| crystal | symmetry | functional | mass per unit volume [g cm⁻³] | decomposition energy (negative if stable) [meV per atom] | cohesion energy [eV atom⁻¹] | electronic density of states at the Fermi level N(EF) [per eV per atom] |
|---|---|---|---|---|---|---|
| YMnNi4 | F-43m | r2SCAN meta-GGA | 7.70 | 15 | 4.64 | 0.82 |
| Ca2FeCoB2 | P-4m2 | r2SCAN meta-GGA | 3.41 | 55 | 4.53 | 0.56 |